First-principles data

We ran PBE on Ni<sub>7</sub>Hg<sub>5</sub>B<sub>3</sub> (Pmma) and found that its net magnetization is 0.00 μB/atom.
We ran PBE+U on MnBiFe<sub>2</sub>O<sub>6</sub> (R3) (remark: not the ground state) and found that its net magnetization is 1.22 μB/atom.
When hexagonal CoGe$_2$Mn$_2$Ru (P$\bar{6}$m2) is calculated with PBEsol, the net magnetization is 0.93 μB/atom.
We ran r2SCAN on Ru2FeSi (Fm-3m) and found that its net magnetization is 1.02 μB/atom.
When Ru<sub>3</sub>O<sub>4</sub> (I4<sub>1</sub>/amd) (on the lattice of Fe3O4) is calculated with PBEsol, the net magnetization is 0.09 μB/atom.
When Fe<sub>2</sub>PtNi (Pmmm) is calculated with LDA, the net magnetization is 1.59 μB/atom.
When YCrO<sub>3</sub> (Pnma) (+1% biaxial strain in the (100) plane) is calculated with PBEsol (remark: not the ground state), the net magnetization is 0.60 μB/atom.
When MnCr<sub>2</sub>O<sub>4</sub> (F-43m) is calculated with PBEsol, the net magnetization is 0.86 μB/atom. In the lab, MnCr2O4 (spinel, Fd-3m) shows a saturation moment per atom of 0.166 μB.
When V3WO8 (Cmmm) is calculated with LAK, the net magnetization is 0.42 μB/atom.
We ran PBE+U on CdFeNbO<sub>5</sub> (C2/c) and found that its net magnetization is 0.00 μB/atom.
When Fe<sub>4</sub>P (Pm-3m) is calculated with PBEsol, the net magnetization is 1.60 μB/atom.
We ran r2SCAN+rVV10 on V<sub>2</sub>WMoTe<sub>8</sub> (P-6m2) and found that its net magnetization is 0.17 μB/atom.
We ran PBE+U on RbKNiO<sub>2</sub> (C2/c) and found that its net magnetization is 0.00 μB/atom.
When VSnS<sub>2</sub>Se<sub>2</sub> (P3m1) (+2.25% biaxial strain in the (0001) plane, other dimensions held) is calculated with PBE+D3(BJ), the net magnetization is 0.17 μB/atom.
When Cs<sub>4</sub>CdNi<sub>3</sub>F<sub>12</sub> (R-3m) (+1.2% biaxial strain in the (0001) plane) is calculated with PBEsol, the net magnetization is 0.30 μB/atom.
We ran PBE on MgMnGe (P4/nmm) and found that its net magnetization is 0.69 μB/atom.